crystal	functional	energy from the start [eV]
Si: the Si(001) surface with 1 Cl, 1 P and 4 H added, structure 1c3c06	PBEsol	-0.09